DFT results

Within TASK, hafnium(IV) oxide (HfO2) [No. 31] (shear strain of +3.38% between the [100] and [010] directions) (remark: doubtful) is found to have a direction-averaged hole mass mh (harmonic mean) of 3.017 m_e.